Calculated properties

Task: estimate the PET-OMat-S (machine-learned potential) result for the (11-20) rhombohedral Al4C3 surface (6.6 Å thick film).
Answer: surface energy γ 1.8 J/m^2

Task: estimate the MACE-MPA-0 (machine-learned potential) result for orthorhombic CoNi in Pmmn.
Answer: volume 11 Å³/atom